| Compound | System | Functional | Remark | log10 of the net turnover frequency in s⁻¹ at 150 °C, neglecting competing reactions | log10 of the net turnover frequency in s⁻¹ at 250 °C, neglecting competing reactions | log10 of the net turnover frequency in s⁻¹ at 350 °C, neglecting competing reactions |
|---|---|---|---|---|---|---|
| amorphous SiO2 with 4.1 OH per nm² | reaction [C6H4N3]* + HfCl4 → Cl* + [C6H4N3]HfCl3 at a full inhibitor layer of benzotriazole (bound by benzotriazole + OH* → C6H4N3* + H2O; 2.1 per nm²), less one molecule per cell,, 1.45 nm² cell, gas at 10 Pa | transition-state theory on rev-vdW-DF2//r²SCAN+rVV10 | not checked against measurements; an unconfirmed saddle; one patch of a glass that a learned potential made; the reference layer relaxed to a lower form; the slab has a lower form; with estimated vibrations | -7.2 | -5.3 | -4.5 |